Computed values

Q: What does DD-PBE0 on HSE06 geometries give for a substitutional Cd impurity at the Si site in 4H-silicon carbide (4H polytype, charge 0, spin 1, on the hexagonal site of Si, about Cs symmetry, nucleus: Si with 4 C at 1.85 to 1.89 Å, 1.85 Å from the atom with the most spin, mean of 2 alike) (remark: rough, as it's sensitive to the k-mesh; the isotropic part lacks core polarization)?
A: The isotropic hyperfine interaction with the ²⁹Si nucleus is 11.6 MHz and the ²⁹Si dipolar hyperfine coupling T (A∥ = a_iso + 2T) is -0.80 MHz.